Calculated properties

* aqueous [Fe(C6H9N3O2)(OH)(H2O)3]²⁺, octahedral, sextet, ligand bound by 1 carboxyl O and 1 ring N, protonated at amine N and ring N; ligand, in any protonation state: L-histidinate: B3LYP-D4/C-PCM with 12 explicit outer waters average distance from iron to the coordinated carboxyl oxygen 2.078 Å, average distance between Fe and the coordinating ring N of the ligand 2.127 Å, average iron–hydroxide bond distance 1.862 Å, mean Fe–O(aqua) distance 2.107 Å, n_HB donated to outer-shell waters 7, number of H-bonds accepted by the solute from the outer waters 4
* [Fe(C2O4)2(H2O)2]2− in water, octahedral, quintet, ligand bound by 4 carboxyl O; ligand, in any protonation state: oxalate: B3LYP-D4/C-PCM with 12 explicit outer waters average distance from iron to the coordinated carboxyl oxygen 2.137 Å, mean Fe–O(aqua) distance 2.188 Å, n_HB donated to outer-shell waters 4, number of H-bonds accepted by the solute from the outer waters 10